DFT results

Within DD-r²SCAN, a lithium–aluminum defect pair (Li_Zn–Al_Zn) in InGaZnO4 (indium gallium zinc oxide) in P2/m (ordered cation distribution, stable (not metastable) configuration for each charge state) (remark: the supercell may bias an open shell's anisotropy; not checked against measurements) is found to have a slope of the formation energy with tensile biaxial strain in the (001) plane (charge +1, Fermi level at the valence band top) of 153 meV/% and a slope of the formation energy with tensile strain under uniaxial stress along [100] (charge +1, Fermi level at the valence band top) of 34 meV/%.
Within DD-r²SCAN, a copper atom occupying a magnesium lattice site (Cu_Mg) in rock-salt magnesium monoxide (lowest-energy configuration for each charge state) (remark: the supercell may bias an open shell's anisotropy; not checked against measurements) is found to have a slope of the formation energy with tensile biaxial strain in the (001) plane (charge 0, minimum over orientations) of -54 meV/%, a slope of the formation energy with tensile biaxial strain in the (001) plane (charge 0, maximum over orientations) of 18 meV/%, a slope of the formation energy with tensile strain under uniaxial stress along [110] (charge 0, minimum over orientations) of -25 meV/% and a slope of the formation energy with tensile strain under uniaxial stress along [110] (charge 0, maximum over orientations) of 9 meV/%.
A vacancy–nitrogen defect pair (Va_Y–N_O) in cubic yttrium sesquioxide (lowest-energy configuration for each charge state) was studied in r2SCAN meta-GGA (remark: the supercell may bias an open shell's anisotropy; not checked against measurements), where its slope of the formation energy with tensile biaxial strain in the (001) plane (charge 0, minimum over orientations) equals -87 meV/%, its slope of the formation energy with tensile biaxial strain in the (001) plane (charge 0, maximum over orientations) equals 27 meV/%, its slope of the formation energy with tensile strain under uniaxial stress along [110] (charge 0, minimum over orientations) equals -63 meV/% and its slope of the formation energy with tensile strain under uniaxial stress along [110] (charge 0, maximum over orientations) equals 85 meV/%.
Within HSE06 hybrid DFT, technetium incorporated on the gallium sublattice in monoclinic gallium oxide (charge-state-specific ground-state geometry) (remark: the supercell may bias an open shell's anisotropy; not checked against measurements) is found to have a slope of the formation energy with tensile biaxial strain in the (001) plane (charge +1, Fermi level at the valence band top) of -56 meV/% and a slope of the formation energy with tensile strain under uniaxial stress along [100] (charge +1, Fermi level at the valence band top) of -5 meV/%.
Within r2SCAN meta-GGA, a chromium atom occupying an indium lattice site (Cr_In) in c-diindium trioxide (lowest-energy configuration for each charge state) (remark: the supercell may bias an open shell's anisotropy; not checked against measurements) is found to have a slope of the formation energy with tensile biaxial strain in the (001) plane (charge 0) of 89 meV/%, a slope of the formation energy with tensile strain under uniaxial stress along [110] (charge 0, minimum over orientations) of 27 meV/% and a slope of the formation energy with tensile strain under uniaxial stress along [110] (charge 0, maximum over orientations) of 34 meV/%.
Within DD-r²SCAN, an iron atom occupying a zirconium lattice site (Fe_Zr) in baddeleyite (zirconium(IV) oxide) (lowest-energy configuration for each charge state) (remark: the supercell may bias an open shell's anisotropy; not checked against measurements) is found to have a slope of the formation energy with tensile biaxial strain in the (001) plane (charge -2, Fermi level at the valence band top) of -78 meV/% and a slope of the formation energy with tensile strain under uniaxial stress along [100] (charge -2, Fermi level at the valence band top) of -96 meV/%.
Within DD-r²SCAN, a vacancy–boron defect pair (Va_O–B_Si) in zircon-type hafnium(IV) silicate (lowest-energy configuration for each charge state) (remark: the supercell may bias an open shell's anisotropy; not checked against measurements) is found to have a slope of the formation energy with tensile biaxial strain in the (001) plane (charge 0) of 70 meV/%, a slope of the formation energy with tensile strain under uniaxial stress along [100] (charge 0, minimum over orientations) of 21 meV/% and a slope of the formation energy with tensile strain under uniaxial stress along [100] (charge 0, maximum over orientations) of 46 meV/%.
Within DD-r²SCAN, Ti on Hf's site in HfZrO4 in Pc (an ordered alloy, in its lowest form at each charge) (remark: the supercell may bias an open shell's anisotropy; not checked against measurements) is found to have a slope of the formation energy with tensile biaxial strain in the (001) plane (charge -2, Fermi level at the valence band top) of -52 meV/% and a slope of the formation energy with tensile strain under uniaxial stress along [100] (charge -2, Fermi level at the valence band top) of 35 meV/%.
Within DD-r²SCAN, a hydrogen–chlorine defect pair (H_i–Cl_O) in cuprite (red copper oxide) (lowest-energy configuration for each charge state) (remark: the supercell may bias an open shell's anisotropy; not checked against measurements) is found to have a slope of the formation energy with tensile biaxial strain in the (001) plane (charge -1, Fermi level at the valence band top, minimum over orientations) of -1 meV/%, a slope of the formation energy with tensile biaxial strain in the (001) plane (charge -1, Fermi level at the valence band top, maximum over orientations) of 16 meV/%, a slope of the formation energy with tensile strain under uniaxial stress along [110] (charge -1, Fermi level at the valence band top, minimum over orientations) of -47 meV/% and a slope of the formation energy with tensile strain under uniaxial stress along [110] (charge -1, Fermi level at the valence band top, maximum over orientations) of 56 meV/%.
Within HSEsol, an yttrium atom occupying a tin lattice site (Y_Sn) in rutile tin(IV) oxide in P42/mnm (lowest-energy configuration for each charge state) (remark: the supercell may bias an open shell's anisotropy; not checked against measurements) is found to have a slope of the formation energy with tensile biaxial strain in the (001) plane (charge +1, Fermi level at the valence band top) of -141 meV/% and a slope of the formation energy with tensile strain under uniaxial stress along [100] (charge +1, Fermi level at the valence band top) of -28 meV/%.
A carbon atom occupying an oxygen lattice site (C_O) in alpha-aluminum(III) oxide in R-3c (lowest-energy configuration for each charge state) was studied in r2SCAN meta-GGA (remark: the supercell may bias an open shell's anisotropy; not checked against measurements), where its slope of the formation energy with tensile biaxial strain in the (001) plane (charge 0) equals -87 meV/%, its slope of the formation energy with tensile strain under uniaxial stress along [100] (charge 0, minimum over orientations) equals -44 meV/% and its slope of the formation energy with tensile strain under uniaxial stress along [100] (charge 0, maximum over orientations) equals -4 meV/%.
Interstitial magnesium (Mg_i) in diamond cubic elemental silicon in Fd-3m (lowest-energy configuration for each charge state) was studied in r2SCAN meta-GGA (remark: unreliable, as a carrier is only weakly bound), where its slope of the formation energy with tensile biaxial strain in the (001) plane (charge 0) equals -77 meV/% and its slope of the formation energy with tensile strain under uniaxial stress along [110] (charge 0) equals -36 meV/%.